Calculated properties

When an In atom (bonded to 5 O; 3.73 Å from the defect) at an O vacancy (charge +2; the missing O was bonded to 3 In and 1 Ga; nearest metals In at 2.2 Å, In at 2.3 Å, Ga at 2.3 Å, In at 2.7 Å and In at 3.4 Å) in a-InGaZnO₄ (cooling rate 270 K/ps) is calculated with DFT (r2SCAN) (remark: not checked against measurements; a learned potential made the glass; the structure isn't a minimum in HSE06; without the cell's charged background, about 0.2 eV higher per unit of positive charge; with the core hole its sign may differ), the initial-state In 1s binding-energy shift (relative to its element's mean in the defect-free film) is 0.43 eV and the initial-state In 1s binding-energy shift (relative to the same atom without the defect) is 0.11 eV.